Simulation summary

At the TASK level, an O vacancy near the interface of monoclinic HfO2 with its (001) face on amorphous SiO2 (3.5 Å from interface 2 on the m-HfO2 side, 3-fold Hf-coordinated site) (remark: one site in one model; a nearby site is lower; a lower state of another sort isn't counted; the same calculation in HSE06 missed its lab check) shows a height of the +1/0 charge-state transition level above the valence band maximum of monoclinic HfO2 of 3.75 eV.